{"formula": "CO adsorbed on δ-Ni₂Si(100) (b < a < c setting) with Ni termination", "xc": "optB88-vdW//rev-vdW-DF2", "remark": "the same calculation in rev-vdW-DF2 missed its lab check", "adsorption energy E_ads (negative = bound) [eV]": -1.78, "ΔEf (vs. CH₄(g), H₂O(g), H₂(g)) [eV]": 0.85}
{"formula": "SiI₃N(CH₃)₂ adsorbed on Si-terminated TiSi₂(111) (Strukturbericht C54)", "xc": "RPBE//rev-vdW-DF2", "remark": "the same calculation in rev-vdW-DF2 missed its lab check", "adsorption energy E_ads (negative = bound) [eV]": 0.43, "formation energy with gas-phase CH₄, NH₃, SiH₄, HI and H₂ molecules as reference [eV]": 0.64}
{"formula": "atomic F adsorbed on fluorinated wurtzite ZnO(10-10), with 11.9 F per nm²", "case": "coverage of 0.75 nm⁻²", "xc": "RPBE-D3//r2SCAN+rVV10", "remark": "not checked against measurements; the gap nearly closes, so it's sensitive to the cell and method; the surface is metastable, as it has a lower form; a bond of the surface opens", "adsorption energy (negative if bound) [eV]": -2.08, "adsorption energy using one-half the total energy of free F₂ as the zero [eV]": -1.10}
{"formula": "ZrCl₄ adsorbate on a clean In₀.₅Ga₀.₅As(110) substrate", "case": "adsorbed as the whole molecule, 0.69 per square nanometre", "xc": "HSE06-D3//r2SCAN+rVV10", "remark": "the same calculation in r2SCAN+rVV10 missed its lab check; the alloy is an ordered stand-in", "adsorption energy (negative if bound) [eV]": -1.62}
{"formula": "SiMe3Cl adsorbed on amorphous Si2N2O with 1.7 NH2, 3.4 OH and 3.4 NH per nm²", "case": "coverage 0.85 per nm², intact", "xc": "rev-vdW-DF2//r2SCAN+rVV10", "remark": "not checked against measurements; one small patch, and a learned potential made the glass; the surface is metastable, as it has a lower form", "adsorption energy (negative if bound) [eV]": -0.54}
{"formula": "EtSH adsorbed on hydroxylated anatase TiO2(001), with 4.7 terminal OH per nm²", "case": "adsorbed as the whole molecule, 0.78 per square nanometre", "xc": "RPA+rSE@PBEsol//r2SCAN+rVV10", "remark": "not checked against measurements; the real surface's reconstruction is left out", "adsorption energy (negative if bound) [eV]": -0.76}
{"formula": "PF₃/RhAl(110) with mixed Al/Rh termination", "xc": "rev-vdW-DF2", "remark": "this method missed its lab check", "adsorption energy E_ads (negative = bound) [eV]": -1.74, "ΔEf (vs. HF(g), PH₃(g), H₂(g)) [eV]": -3.14}
{"formula": "HNEtMe adsorbed on Si(100)-(2×1), with one OH and one H on each dimer, and every OH on the same side of the row", "case": "coverage 0.85 per nm², intact", "xc": "RPBE-D3//r2SCAN+rVV10", "remark": "not checked against measurements", "adsorption energy (negative if bound) [eV]": -0.85}
{"formula": "ZrI₄/Cu(111), clean surface", "case": "adsorbed as the whole molecule, 1.14 per square nanometre", "xc": "r2SCAN+rVV10", "remark": "this method missed its lab check", "adsorption energy (negative if bound) [eV]": -3.08}
{"formula": "OH adsorbate on a clean GaN(101̄0) substrate", "case": "adsorbed as the whole molecule, 1.01 per square nanometre", "xc": "ωB97M-V//r2SCAN+rVV10", "remark": "not checked against measurements", "adsorption energy (negative if bound) [eV]": -2.78}
{"formula": "Zr(NEtMe)4 adsorbed on bare monoclinic ZrO2(-111)", "case": "adsorbed as the whole molecule, 0.75 per square nanometre", "xc": "r2SCAN+rVV10", "remark": "not checked against measurements", "adsorption energy (negative if bound) [eV]": -3.60}
{"formula": "Pt(MeCp)Me3 adsorbed on hydroxylated bixbyite Y2O3(111), with 3.1 bridging OH per nm²", "case": "adsorbed as the whole molecule, 0.52 per square nanometre", "xc": "ωB97M-V//r2SCAN+rVV10", "remark": "not checked against measurements", "adsorption energy (negative if bound) [eV]": -1.01}
{"formula": "NH3 adsorbed on bare Co(0001)", "case": "coverage 1.19 per nm², intact", "xc": "vdW-DF2", "remark": "the same calculation in r2SCAN+rVV10 missed its lab check", "adsorption energy (negative if bound) [eV]": -0.64}
{"formula": "SiH₃(NiPr₂) on Ru(0001) with one hcp-hollow O per four surface Ru atoms in a (2×2) arrangement", "case": "adsorbed as the whole molecule, 0.99 per square nanometre", "xc": "rev-vdW-DF2", "remark": "not checked against measurements; at best metastable, as a reacted form is lower in r2SCAN+rVV10", "adsorption energy (negative if bound) [eV]": -1.38}
{"formula": "C2H6 adsorbed on fluorinated β-Ga2O3(010), with 2.9 terminal F and 8.7 bridging F per nm²", "case": "coverage 0.73 per nm², intact", "xc": "ωB97M-V//r2SCAN+rVV10", "remark": "not checked against measurements; the surface is metastable, as it has a lower form", "adsorption energy (negative if bound) [eV]": -0.40}
{"formula": "atomic Cl adsorbed on Ir(111), with a quarter layer of O in fcc hollows (2×2)", "case": "coverage of 0.98 nm⁻²", "xc": "r2SCAN+rVV10", "remark": "not checked against measurements", "adsorption energy (negative if bound) [eV]": -3.07, "adsorption energy using one-half the total energy of free Cl₂ as the zero [eV]": -1.77}